AgAuPt7Pd2 (space group Cm), (010) biaxial strain, ε = +0.5% by DFT-r2SCAN -> lattice constant a 14.47 Å, lattice constant b 3.882 Å, lattice constant c 6.305 Å, density 18.21 g/cm³, mean distance to the nearest neighbour 2.756 Å, shortest distance from Pt to its first shell of neighbours 2.735 Å
Au2In3Sb2 (space group Fmm2), at 4 GPa by DFT-PBEsol -> lattice constant a 4.607 Å, lattice constant b 4.610 Å, lattice constant c 28.48 Å, density 10.79 g/cm³, mean distance to the nearest neighbour 2.969 Å, shortest distance from Au to its first shell of neighbours 2.906 Å
Ti2FeIr2CuGa2 (space group P-4m2), -1.5% biaxial strain in the (001) plane by DFT-PBEsol -> lattice constant a 4.236 Å, lattice constant c 5.991 Å, density 11.41 g/cm³, mean distance to the nearest neighbour 2.581 Å, shortest distance from Ti to its first shell of neighbours 2.575 Å, longest distance from Ti to its first shell of neighbours 3.018 Å
FeCaSrBaO6 (space group I-4m2) by DFT-r2SCAN -> lattice constant a 5.755 Å, lattice constant c 8.144 Å, density 5.133 g/cm³, mean distance to the nearest neighbour 2.084 Å
AlGa3BSb5 (space group R3m) by DFT-r2SCAN -> lattice constant a 4.224 Å, lattice constant c 52.10 Å, density 5.294 g/cm³, mean distance to the nearest neighbour 2.544 Å, shortest distance from Ga to its first shell of neighbours 2.614 Å, longest distance from Ga to its first shell of neighbours 2.645 Å
Ni4Nb3 (space group I4/mmm), (110) biaxial strain, ε = -0.75% by DFT-r2SCAN -> lattice constant a 3.153 Å, lattice constant c 19.23 Å, density 8.920 g/cm³, mean distance to the nearest neighbour 2.563 Å, shortest distance from Nb to its first shell of neighbours 2.559 Å, longest distance from Nb to its first shell of neighbours 3.153 Å
SnCdCu2S4 (space group Fmm2) by DFT-r2SCAN -> lattice constant a 7.896 Å, lattice constant b 7.902 Å, lattice constant c 10.88 Å, density 4.761 g/cm³, mean distance to the nearest neighbour 2.356 Å [experiment: SnCdCu2S4 (tetragonal, I-42m): density 4.77 g/cm³ (calculated from X-ray cell)]
InB3P3As (space group Cm), (001) biaxial strain, ε = -1% by DFT-r2SCAN -> lattice constant a 12.86 Å, lattice constant b 3.407 Å, lattice constant c 6.169 Å, density 4.288 g/cm³, mean distance to the nearest neighbour 2.058 Å, shortest distance from In to its first shell of neighbours 2.372 Å
Y4Sb3S (space group Pmm2) by DFT-r2SCAN -> lattice constant a 4.262 Å, lattice constant b 7.292 Å, lattice constant c 7.382 Å, density 5.450 g/cm³, mean distance to the nearest neighbour 3.030 Å, shortest distance from Y to its first shell of neighbours 2.993 Å
Na2LiCa6N3Se3 (space group C2/m), +3% biaxial strain in the (100) plane by DFT-r2SCAN -> lattice constant a 10.87 Å, lattice constant b 6.949 Å, lattice constant c 8.275 Å, density 3.049 g/cm³, mean distance to the nearest neighbour 2.447 Å, strain normal to the (100) plane -1.528 %
ZnPtHfMg (space group P42/mmc), (001) biaxial strain, ε = +3.6% by DFT-r2SCAN -> lattice constant a 4.717 Å, lattice constant c 6.236 Å, density 11.09 g/cm³, mean distance to the nearest neighbour 2.827 Å, shortest distance from Zn to its first shell of neighbours 2.827 Å, longest distance from Zn to its first shell of neighbours 2.827 Å
V2PdSe6 (space group C2/m) by r²SCAN+D3(BJ) -> lattice constant a 12.96 Å, lattice constant b 3.415 Å, lattice constant c 8.304 Å, density 6.342 g/cm³, mean distance to the nearest neighbour 2.470 Å, β of the conventional cell 103.6 °
Ta2MoS4Se2 (space group P-6m2), +3% biaxial strain in the (0001) plane by r²SCAN+rVV10 -> lattice constant a 3.421 Å, lattice constant c 19.14 Å, density 6.369 g/cm³, mean distance to the nearest neighbour 2.514 Å, shortest distance from S to its first shell of neighbours 2.492 Å, longest distance from S to its first shell of neighbours 2.499 Å
CuNi3Fe2 (space group P4/mmm), (110) biaxial strain, ε = -0.75% by DFT-PBEsol -> lattice constant a 2.484 Å, lattice constant c 10.42 Å, density 9.072 g/cm³, mean distance to the nearest neighbour 2.450 Å, shortest distance from Ni to its first shell of neighbours 2.439 Å, longest distance from Ni to its first shell of neighbours 2.499 Å
SnZnCl6 (space group R-3) by DFT-HSE06 -> lattice constant a 6.234 Å, lattice constant c 16.82 Å, density 3.491 g/cm³, mean distance to the nearest neighbour 2.458 Å
SrSc2FeO6 (space group R-3) by DFT-r2SCAN -> lattice constant a 5.640 Å, lattice constant c 13.64 Å, density 4.367 g/cm³, mean distance to the nearest neighbour 1.996 Å
Ga5PAs4 (space group Imm2), +3% biaxial strain in the (001) plane by DFT-r2SCAN -> lattice constant a 4.098 Å, lattice constant b 20.48 Å, lattice constant c 5.470 Å, density 4.915 g/cm³, mean distance to the nearest neighbour 2.444 Å, shortest distance from P to its first shell of neighbours 2.393 Å
Pt5Cu7 (space group Cm), +3% biaxial strain in the (001) plane by DFT-r2SCAN -> lattice constant a 11.63 Å, lattice constant b 3.873 Å, lattice constant c 8.135 Å, density 14.68 g/cm³, mean distance to the nearest neighbour 2.555 Å, shortest distance from Pt to its first shell of neighbours 2.539 Å
LuYH2O2S2 (space group Pm) by DFT-r2SCAN -> lattice constant a 5.406 Å, lattice constant b 3.878 Å, lattice constant c 6.271 Å, density 4.989 g/cm³, mean distance to the nearest neighbour 1.738 Å, β of the conventional cell 113.6 °
Cr2GaNaO8 (space group C2/m), (100) biaxial strain, ε = +3.6% by DFT-HSE06 -> lattice constant a 8.396 Å, lattice constant b 5.643 Å, lattice constant c 7.203 Å, density 3.160 g/cm³, mean distance to the nearest neighbour 1.717 Å, shortest distance from Ga to its first shell of neighbours 1.947 Å
Ga2In2N3As (space group Pm) by DFT-r2SCAN (remark: doubtful: a label or description may not fit the structure that was computed) -> lattice constant a 6.249 Å, lattice constant c 7.110 Å
AuInAs2 (space group C2/m), (001) biaxial strain, ε = -0.8% by DFT-r2SCAN -> lattice constant a 11.48 Å, lattice constant b 3.656 Å, lattice constant c 4.427 Å, density 8.619 g/cm³, mean distance to the nearest neighbour 2.584 Å, shortest distance from As to its first shell of neighbours 2.469 Å
B6As5Sb (space group Pm), (100) biaxial strain, ε = -1% by DFT-HSE06 -> lattice constant a 5.964 Å, lattice constant b 3.393 Å, lattice constant c 8.317 Å, density 5.537 g/cm³, mean distance to the nearest neighbour 2.059 Å, shortest distance from As to its first shell of neighbours 2.025 Å
Al2GaB2Sb5 (space group R3m), R3m atomic arrangement with 40% mixed pairs by DFT-r2SCAN -> lattice constant a 4.103 Å, lattice constant c 51.04 Å, density 5.050 g/cm³, mean distance to the nearest neighbour 2.454 Å
Sc4Zr2Al2SiC (space group I4/mmm) by DFT-r2SCAN -> lattice constant a 6.636 Å, lattice constant c 9.536 Å, density 3.609 g/cm³, mean distance to the nearest neighbour 2.468 Å, shortest distance from Sc to its first shell of neighbours 2.211 Å, longest distance from Sc to its first shell of neighbours 2.482 Å
MoSnSe4 (space group Cm), under an applied pressure of 2 GPa by r²SCAN+rVV10 -> lattice constant a 11.97 Å, lattice constant b 3.490 Å, lattice constant c 6.526 Å, density 6.589 g/cm³, mean distance to the nearest neighbour 2.567 Å, shortest distance from Sn to its first shell of neighbours 2.740 Å
ZnHgMgS3 (space group P3m1) by DFT-PBEsol -> lattice constant a 3.982 Å, lattice constant c 9.755 Å, density 4.790 g/cm³, mean distance to the nearest neighbour 2.398 Å
C6Br6 (space group P21/c), (100) biaxial strain, ε = +0.75% by HSE06+D3 -> lattice constant a 8.584 Å, lattice constant b 4.197 Å, lattice constant c 17.42 Å, density 3.269 g/cm³, mean distance to the nearest neighbour 1.634 Å, shortest distance from C to its first shell of neighbours 1.397 Å
HfWS2Te2 (space group P-3m1) by r²SCAN+D3(BJ) -> lattice constant a 3.315 Å, lattice constant c 28.03 Å, density 8.484 g/cm³, mean distance to the nearest neighbour 2.670 Å, shortest distance from Hf to its first shell of neighbours 2.898 Å, longest distance from Hf to its first shell of neighbours 2.899 Å
V2TiC2 (space group Immm) by DFT-r2SCAN -> lattice constant a 3.000 Å, lattice constant b 4.010 Å, lattice constant c 9.213 Å, density 5.206 g/cm³, mean distance to the nearest neighbour 2.037 Å
Ga8TeSe4S3 (space group P3m1) by HSE06+D3 -> lattice constant a 3.736 Å, lattice constant c 32.52 Å, density 4.638 g/cm³, mean distance to the nearest neighbour 2.428 Å, shortest distance from Te to its first shell of neighbours 2.577 Å, longest distance from Te to its first shell of neighbours 2.577 Å
ScY3O6 (space group R-3) by DFT-HSE06 -> lattice constant a 9.421 Å, lattice constant c 10.96 Å, density 4.823 g/cm³, mean distance to the nearest neighbour 2.150 Å, shortest distance from Sc to its first shell of neighbours 2.103 Å, longest distance from Sc to its first shell of neighbours 2.141 Å